Computed values

Crystal & Symmetry & Case & Theory & Formation energy [eV] \\
\hline
Ru$_{5}$Pt$_{3}$ & Cmm2, no. 35 & v$_{\mathrm{Ru}}$ (q = 0) (next to 5 Pt and 7 Ru), 32-atom cell, Ru-rich growth conditions & r2SCAN & 1.03 \\